{"compound": "Pb2ZrHfO6", "space_group": "R3m, No. 160", "method": "DFT-PBE", "total (electronic + ionic) dielectric constant": 51.3}